* Zr₂CoGa (space group P2₁/m, #11), (010)-oriented surface, 5.6 Å film: DFT (PBEsol) surface energy 2.02 J/m2
* ScGeTe (space group P4/nmm, #129): DFT (PBEsol) formation energy -0.87 eV/atom